Crystal	Symmetry	Case	Method	Remark	Result	expt.
Pd2AgCuIn	R3m	(11-20) surface, 4.3 Å film	r2SCAN meta-GGA	-	average nearest-neighbor distance ⟨d_NN⟩ 2.620 Å; film thickness (nucleus to nucleus) 3.814 Å; minimum interatomic distance 2.376 Å	-
CrMo3C2N2	P3m1	(11-20) surface, 4.2 Å film	r2SCAN meta-GGA	-	electronic DOS in a window of about ±0.2 eV centered on the Fermi energy 0.645 states/eV per atom	-
TlHgGaF6	P312	In-on-Tl substitution, 25% In doping	HISS	-	computed widest gap in the density of states around E_F 3.763 eV; computed energy gap between occupied and unoccupied states 3.763 eV	-
Nb2MoSi	P42/mmc	-	DFT (PBEsol)	-	electronic DOS in a window of about ±0.4 eV centered on the Fermi energy 0.661 states/eV per atom; Voigt–Reuss–Hill shear modulus 119.0 GPa; aggregate Young's modulus Y (VRH) 302.5 GPa; elastic stiffness constant C11 398.6 GPa; elastic stiffness constant C12 133.4 GPa; elastic stiffness constant C13 122.3 GPa	-
polar orthorhombic zirconia	-	-	DFT-LDA	doubtful: it includes the strain energy of another functional's geometry	formation energy per atom -3.8 eV atom⁻¹	ZrO2 (monoclinic, P21/c): formation enthalpy -1101 kJ/mol
α″-Fe8N	-	(1 0 1) face, film 16.5 angstroms in thickness	HSE06 hybrid DFT	-	E_vac − E_F 4.5 eV	-
Mg3SnSTeSe2	Cm	-	OFR2	-	electron effective mass 0.35 m₀	-
KHfBr3	P6_3/mmc	-	HSE06 hybrid DFT	doubtful: it includes the strain energy of another functional's geometry	formation energy per atom -1.4 eV atom⁻¹	-
ordered Fe3Al1.5In0.5Si3	P1	-	r2SCAN meta-GGA	-	formation energy per atom -0.2 eV atom⁻¹	-
SrNbNO2	I4cm	(1 0 0) face, film 8.3 angstroms in thickness	HSE06 hybrid DFT	-	average nearest-neighbor distance ⟨d_NN⟩ 2.006 Å; film thickness (nucleus to nucleus) 7.475 Å; minimum interatomic distance 1.804 Å	-
MgMnSi	P4/nmm	(1 0 0) face, film 5.7 angstroms in thickness	DFT (PBEsol)	-	electronic DOS in a window of about ±0.2 eV centered on the Fermi energy 0.707 states/eV per atom; spin polarisation near the Fermi level -20.52 %; maximum spin magnetic moment on a single atom 2.646 Bohr magnetons	-
RbZnP	P-6m2	-	r²SCAN+D3(BJ)	-	computed widest gap in the density of states around E_F 1.130 eV; computed energy gap between occupied and unoccupied states 1.130 eV	-
MgAl2Se4	R-3m	isolated sheet, thickness of 2 layers	r²SCAN+D3(BJ)	-	hole eff. mass (directional harmonic avg.) 0.591 m₀	-
Sr2ZnNBi	P2_1/m	-	DFT-LDA	-	computed energy gap between occupied and unoccupied states 0.000 eV	-
ordered Mg0.4Zn0.6Se0.8Te0.2	R3m	(11-20) face, film 6.2 angstroms in thickness	HSE06 hybrid DFT	-	surface formation energy 0.4 J/m2	-
Cs2AgCuCl6	I4/mmm	-	DFT (PBEsol)	-	mean atomic volume 26 Å^3/atom	-
Sc3RuPt2	-	film, in (10-10) orientation,, t_film ≈ 12 Å, surface ∥ parent {211}_cubic, outermost Pt → Cu	r²SCAN-L	-	E_vac − E_F 3.4 eV	-
V5Ru3	Cmmm	-	PET-OMat-S (machine-learned potential)	-	bulk modulus K 229 GPa	-
UWC2	Pnma	-	HSE06 hybrid DFT	doubtful: it includes the strain energy of another functional's geometry	formation energy per atom -0.4 eV atom⁻¹	-
Pt3Au2	P-3m1	Ag substituting for Au, 1 in 14	HSE06 hybrid DFT	-	electronic DOS in a window of about ±0.4 eV centered on the Fermi energy 0.644 states/eV per atom	-
CdS	Cm	As substituting for S (site 4 of 6), 1 in 24	MACE-MPA-0 (machine-learned potential)	-	substitution energy 1.4 eV	-
Cu3Sn	I4/mmm	(100) surface, 7.7 Å film	HSE06 hybrid DFT	-	computed band gap 0.0 eV	bulk Cu3Sn (phase not stated): band gap 0 eV (a metal, no gap)
Mg3MnO4	I4/mmm	(1 0 0) face, film 10.6 angstroms in thickness	DFT (PBEsol)	not the ground state	surface formation energy 0.9 J/m2	-
LaCuS2	P2_1/c	Se-on-S substitution (3-fold site), substitution level 1/16	r2SCAN meta-GGA	-	computed widest gap in the density of states around E_F 1.480 eV; computed energy gap between occupied and unoccupied states 1.480 eV	-
Y3PO3	P-1	-	r2SCAN meta-GGA	-	cell parameter a 3.700 Å; cell parameter along the b axis 6.660 Å; lattice constant c 10.33 Å	-
Cu6InSn	P-6m2	(11-20) face, film 8.1 angstroms in thickness	r2SCAN meta-GGA	-	average nearest-neighbor distance ⟨d_NN⟩ 2.505 Å; film thickness (nucleus to nucleus) 7.397 Å; minimum interatomic distance 2.409 Å	-
ordered CdIn1.5Al0.5O4	R-3m	Pb-on-In substitution, substitution level 1/6	vdW-DF2	doubtful: it includes the strain energy of another functional's geometry	substitution energy 2.1 eV	-
Al5As3Se3	Pmm2	-	WC	-	formation energy per atom -0.6 eV atom⁻¹	-
MgRuIrSn	F-43m	(1 1 0) face, film 8.9 angstroms in thickness	DFT (PBEsol)	-	computed band gap 0.0 eV	-
SrHg3	P63/mmc	-	DFT (PBEsol)	-	electronic DOS in a window of about ±0.4 eV centered on the Fermi energy 0.470 states/eV per atom	-
CuNi5Te8	I-4m2	-	DFT (PBEsol)	-	electronic DOS in a window of about ±0.4 eV centered on the Fermi energy 0.616 states/eV per atom	-
MnPtCu2	I4/mmm	(1 0 0) face, film 3.7 angstroms in thickness	PBEsol+DMFT	-	maximum PM-phase persistent d-shell moment 4.119 Bohr magnetons; largest instantaneous d-electron local moment 4.181 Bohr magnetons	-